Calculated properties

## SrPtSi (space group P213), (001) surface, 6.5 Å film
PET-MAD-S 1.6 (machine-learned potential) results
surface energy σ: 1.2 J m⁻²

## NiAs-type titanium monosulphide(10-10) slab, 11.3 Å film
PBEsol results
remark: doubtful: it includes the strain energy of another functional's geometry
surface energy σ: 1.4 J m⁻²

## TiSi3C4 (space group #156)
PBE results
K_0: 196 GPa

## SrCa5 (space group C2/m), (100) surface, 9.7 Å film
r2SCAN results
remark: doubtful: it includes the strain energy of another functional's geometry
surface energy σ: 0.5 J m⁻²

## wurtzite lithium chloride, Te dopant on a Cl site (Te_Cl), 1 in 24
HSE06 results
calculated largest energy gap near the Fermi level: 3.517 eV
calculated E_gap (HOMO-LUMO): 1.279 eV
M_tot per cell: 1 Bohr magnetons
largest atomic spin magnetic moment: 0.465 Bohr magnetons
experiment: undoped LiCl (NaCl structure, Fm-3m): band gap = 9.5 eV (approximate value)

## CrPSe4 (space group #12), nanosheet, 2 layers
rev-vdW-DF2 results
net magnetization: 0.5 μ_B/atom

## Pt3Ni5Si8 (space group #6), Mn dopant on a Ni site (Mn_Ni) (site 5 of 5), 1 in 10
r2SCAN results
N(E) within ~0.4 eV of E_F: 0.285 states/eV per atom

## Y2Sc3N5 (space group #71)
PBE results
atomic volume: 13 Å3/atom

## In2GaP2As (space group Imm2)
LDA results
atomic volume: 24 Å3/atom

## In2PAs (space group #160)
HSE06 results
calculated E_g: 0.6 eV

## RuNiAgAl2 (space group I4mm)
PBEsol results
elastic modulus C33: 218.4 GPa
elastic modulus C44: 97.11 GPa
Voigt-Reuss-Hill Poisson ratio ν_VRH: 0.286
polycrystalline longitudinal elastic wave velocity v_l: 5.891 km s⁻¹
transverse elastic wave velocity in the polycrystal: 3.227 km s⁻¹
θ_D from elastic constants: 450.7 K

## AlPO4 (space group I-4), (100) surface, 5.1 Å film
PBE results
calculated minimum direct band gap: 5.755 eV

## HfZrCN(11-20) slab (space group #156), 8.0 Å film
PBEsol results
surface energy σ: 3.1 J m⁻²

## delta′-dititanium nitride (space group #141), Cl dopant on a N site (Cl_N), 1 in 10
MACE-MPA-0 (machine-learned potential) results
substitutional energy: 4.4 eV

## wurtzite AlN (space group P63mc), (10-10) surface, 10.8 Å film
PBEsol results
electron affinity χ: 3.0 eV
experiment: AlN (wurtzite, P63mc): electron affinity = 1.9 eV (298 K)

## TiWAl(001) slab (space group #42), 20.9 Å film
PET-OMat-S (machine-learned potential) results
surface energy σ: 2.1 J m⁻²